## tetragonal Al₂CuSe₄ (#121)
PET-OMAD-S (machine-learned potential) results
K_0: 41 GPa

## orthorhombic ordered ZnCl₁.₅Br₀.₅ (#25)
PET-OMat-S+D3(BJ) (machine-learned potential) results
K_0: 18 GPa

## cubic Hf₂MnPd (#225)
DFT (r2SCAN) results
K_0: 170 GPa

## orthorhombic AuV₅ (#65)
PET-MAD-S 1.6 (machine-learned potential) results
K_0: 173 GPa

## rhombohedral Fe₅Ni₃ (#155)
PET-OMat-S (machine-learned potential) results
K_0: 175 GPa

## tetragonal CdMg₂O₄Zn (#99)
BLYP results
K_0: 101 GPa

## trigonal C₆Si₅Ti (#156)
PET-OMat-S (machine-learned potential) results
K_0: 195 GPa

## CsYS2O8 (P-3m1)
DFT-PBEsol results
K_0: 26 GPa

## orthorhombic CdHg₂S₃TeZn (#38)
DFT-PBEsol results
K_0: 58 GPa

## trigonal BaLi₂Sb₂Sr (#164)
AM05 results
K_0: 33 GPa

## ZrCoSi2 (R-3m)
DFT-PBEsol results
K_0: 175 GPa

## tetragonal RhSc₂Zn (#123)
DFT-PBEsol results
K_0: 110 GPa

## CsRb3Pb4I12 (Pm)
MACE-MPA-0 (machine-learned potential) results
K_0: 10 GPa

## monoclinic InN₆ScW₂ (#6)
PET-OMAD-S (machine-learned potential) results
K_0: 119 GPa

## tetragonal MgNiP (#139)
PET-OMat-S (machine-learned potential) results
K_0: 107 GPa

## tetragonal HfNi₄ (#87)
hybrid DFT (HSE06) results
K_0: 188 GPa